{"compound": "Cr11MnAsP6", "space_group": "Pm", "method": "GGA-PBE", "magnetic moment per atom [μ_B/atom]": 0.6}
{"compound": "KLaHfPbO6", "space_group": "F-43m", "method": "GGA-PBEsol", "electron effective mass [m_e]": 0.43}
{"compound": "TiGe2O6", "space_group": "C222", "method": "r²SCAN", "atomic volume [Å3/atom]": 18}
{"compound": "Zr4SSe7", "space_group": "C2", "method": "r²SCAN", "E_f [eV/atom]": -1.3}